r²SCANh predicts that T2-MgAl2C2 has a net magnetic moment μ of 0.00 μB/atom. r²SCAN+rVV10 gives Li3In [No. 225] a net magnetic moment μ of 0.00 μB/atom.